Compound, Case, Theory, Remark, Quartet-state electronic energy with respect to the doublet state [eV]
gaseous FeI(CO)3, name: tricarbonyliodoiron, PBE0-D3(BJ)//ωB97X-D3(BJ), a ground state's spin is unsure, 0.13
gaseous Mo(PF3)2⁻, "doublet, anion of: bis(trifluorophosphine)molybdenum", PBE0-D3(BJ)//ωB97X-D3(BJ), -, 0.33
gaseous NiI(NH2)⁺, "doublet, rearranged, cation of: amidoiodonickel", PBE0-D3(BJ)//ωB97X-D3(BJ), a ground state's spin is unsure, 0.03
gaseous Mo(CO)3(PH3)⁺, "doublet, cation of: tricarbonyl(phosphine)molybdenum", ωB97M-V//ωB97X-D3(BJ), -, 0.23
gaseous IrOBr⁺, "doublet, cation of: bromooxoiridium", B2GP-PLYP-D3(BJ)//ωB97X-D3(BJ), spin-contaminated, 0.38
gaseous MoCl2(PMe3)2⁻, "doublet, anion of: dichlorobis(trimethylphosphine)molybdenum", PBE0-D3(BJ)//ωB97X-D3(BJ), a ground state's spin is unsure, 0.01
gaseous RhF5⁻, "doublet, anion of: rhodium pentafluoride", r²SCAN-D4//ωB97X-D3(BJ), -, 0.35
gaseous MoOCl2⁻, "doublet, anion of: dichlorooxomolybdenum", ωB97M-V//ωB97X-D3(BJ), -, 0.30